First-principles data

With PBEsol (partly with r²SCAN force constants) + T-matrix and Boltzmann transport, we obtain for Er on Ga's site in zinc-blende GaAs (F-43m) (neutral, 1e20 defects/cm³) (remark: the same calculation in r2SCAN missed its lab check; from a small supercell, whose images affect the defect strongly) a mean phonon-defect scattering rate from the mass change alone (0.5 THz) of 0.029 ns⁻¹, a mean phonon-defect scattering rate from the mass change alone (1 THz) of 0.84 ns⁻¹, a mean phonon-defect scattering rate from the mass change alone (1.5 THz) of 22 ns⁻¹, a mean phonon-defect scattering rate from the mass change alone (2 THz) of 37 ns⁻¹, a mean phonon-defect scattering rate from the mass change alone (3 THz) of 19 ns⁻¹ and a mean phonon-defect scattering rate from the mass change alone (4 THz) of 9.6 ns⁻¹.